PBE0 predicts that CoPS (space group Pmn21) (remark: doubtful: it includes the strain energy of another functional's geometry) has an energy relative to the Pca21 structure of 6.41 meV/atom.